Ca3SnI8 in P3m1, -1% biaxial strain in the (0001) plane | rev-vdW-DF2 | energy relative to the unstrained cell: 0.866 meV/atom | mean in-plane stress, positive in tension: -0.341 GPa
Ti2S3Se in P3m1, -0.8% equibiaxial strain in (0001) | PBE+D3(BJ) | density of states within about 0.2 eV of the Fermi level: 0.253 states/eV per atom | energy relative to the unstrained cell: 1.280 meV/atom | mean in-plane stress, positive in tension: -1.210 GPa
NiAg2Al3 in P4/mmm, +0.75% equibiaxial strain in (001) | PBEsol | volume: 14.6 Å³/atom
WMoO6 in Cmmm, at a pressure of 15 GPa | WC (remark: doubtful: the gap is so narrow that the bands may be crossed or inverted) | calculated smallest direct gap: 0.034 eV
MoSSe in P-6m2 | PBE+D3(BJ) | volume: 18.4 Å³/atom
ZrWMo2N4 in P-3m1 | PBE | volume: 10.6 Å³/atom
cubic zirconium(IV) oxide, at a pressure of 7.5 GPa | WC | calculated band gap: 3.34 eV; vs measured: ZrO2 (cubic, Fm-3m) at ambient pressure: band gap = 5.7 eV
InGa3Se4 in P3m1 | LDA | lowest optical phonon at the zone centre (negative if imaginary): 23.87 cm⁻¹
In6N2As3Sb in P3m1 | PET-MAD-S 1.6 (machine-learned potential) | volume: 24.6 Å³/atom
Ge2As2Te5 in P-3m1, -1.5% strain applied along the [11-20] axis | rev-vdW-DF2 | volume: 27.5 Å³/atom
B2NP in P-4m2, Pm order with 67% unlike pairs | revPBE (remark: doubtful: it includes the strain energy of another functional's geometry) | energy relative to the R3m order: -23.52 meV/atom
W3MoO12 in Pmm2, -4.5% biaxial strain parallel to (001), zero out-of-plane strain | PBEsol | mean in-plane stress, positive in tension: -25.82 GPa
Hg6SSe5 in P3m1, fixed Cd6SSe5 cell | PBEsol (remark: doubtful) | shear modulus (Hill average): 11.82 GPa | Young's modulus (Hill average): 33.26 GPa | elastic constant C11: 75.18 GPa | elastic constant C12: 56.36 GPa | elastic constant C13: 45.29 GPa | elastic constant C33: 89.40 GPa
HfVO4 in Pmc2_1 | r2SCAN | density of states within about 0.4 eV of the Fermi level: 0.141 states/eV per atom | spin polarisation near the Fermi level: 98.22 % | largest spin moment on one atom: 1.061 μB
Ca3AsSb in Pmm2 | PET-OMAD-S (machine-learned potential) | energy of formation: -0.91 eV/atom
Ti2SiGe in P2/m, -3.6% strain applied along the [100] axis | PBEsol (remark: doubtful) | mean Fermi velocity: 3.739 10⁵ m/s
CdI2-type hafnium(IV) selenide | HSE06 | calculated band gap: 0.92 eV; vs measured: band gap = 1.13 eV (n-type)
VNbO4 in Cmmm | PBEsol | volume: 10.8 Å³/atom
CdPbO2 in P4/mmm | PBE | density: 9.164 g/cm³ | mean distance to the nearest neighbour: 2.512 Å | lattice constant a: 3.561 Å | lattice constant c: 5.024 Å | mean distance from the Pb site to its 6 nearest neighbours: 2.516 Å
AgGa2As2 in Cmmm | LDA | volume: 18.5 Å³/atom
ScZnAlO4 in R3m, +2% equibiaxial strain in (0001) | PBEsol | strain normal to the (0001) plane: -1.732 %
BaSrHf2O6 in P4/mmm, -1.2% strain applied along the [001] axis | PBEsol | mean electron mass: 0.45 m_e
CsNaCd8Bi6 in Pmmm, -0.75% equibiaxial strain in (001) | PET-OMat-S (machine-learned potential) | volume: 33.4 Å³/atom
ScAlO3 in Cm, -1.6% uniaxial strain along [100] | HSE06 | calculated band gap: 4.95 eV